At the r2SCAN level, CsAgF4 (#12) shows a formation energy of -1.91 eV per atom.

According to r2SCAN+U, Mn2Fe2O5F3 (#38) (remark: the magnetic order is undecided) has a largest atomic moment of 3.96 μB, a magnetisation of 0.28 T and a lead of parallel spins over the best other order of -46 meV per magnetic atom.